the gas-phase ion-pair formation e⁻ + Rh(OAc)3 → Rh(OAc)2⁺ + OAc⁻ + e⁻ by PBE0-D3(BJ)//ωB97X-D3(BJ) (remark: not checked against measurements; a ground state's spin is unsure) -> thermodynamic energy threshold E_thr at 0 K 8.36 eV
the gas-phase ion-pair formation e⁻ + SnHCl → SnCl⁺ + H⁻ + e⁻ by r2SCAN-D4//ωB97X-D3(BJ) (remark: not checked against measurements) -> thermodynamic energy threshold E_thr at 0 K 9.02 eV
gas-phase dissociative ionization e⁻ + RuMe(CO) → Ru(CO) + CH3⁺ + 2 e⁻ by r2SCAN-D4//ωB97X-D3(BJ) (remark: not checked against measurements) -> thermodynamic energy threshold E_thr at 0 K 12.41 eV
e + CFBr2I → I + CFBr2+ + 2e (dissociative ionization, gas phase) by r2SCAN-D4//ωB97X-D3(BJ) -> thermodynamic energy threshold E_thr at 0 K 9.72 eV